Simulation summary

HISS run on substitutional In on an Hf site near the amorphous HfO2/amorphous InGaZn4O7 interface, 0.7 Å into the amorphous HfO2 from interface 1, at a site bonded to 5 O (remark: one site in one model; shallow levels aren't counted) finished: stable charge state at the a-InGaZn4O7 VBM = 1 e, stable charge q with the Fermi energy at the amorphous InGaZn4O7 conduction-band edge = -1 e
hybrid DFT (HSE06) run on missing O atom with 2 F atoms added, near the boundary of amorphous Al2O3 on amorphous InGaZn4O7, 0.2 Å into the amorphous Al2O3 from interface 1 (remark: one site in one model; shallow levels aren't counted) finished: stable charge state at the a-InGaZn4O7 VBM = 2 e, stable charge q with the Fermi energy at the amorphous InGaZn4O7 conduction-band edge = 0.00 e